Computed values

Crystal; System; Functional; Remark; Initial-state oxygen 1s core-electron binding energy minus its mean value in the film without defects [eV]; Initial-state O 1s core-level binding energy shift relative to the same atom in the defect-free structure [eV]
low-density a-InGaZnO4 model with ρ = 5.53 g·cm⁻³; "O atom (bonded to 2 In, 1 Ga and 1 Zn; 3.49 Å from the defect) at interstitial H (charge +1; as a hydroxyl; nearest metals In at 2.5 Å, Zn at 2.6 Å, Zn at 2.8 Å, Ga at 2.9 Å and Zn at 3.2 Å)"; DFT-r2SCAN; "not checked against measurements; a learned potential made the glass; without the cell's charged background, about 0.2 eV higher per unit of positive charge; with the core hole its sign may differ"; 0.90; 0.21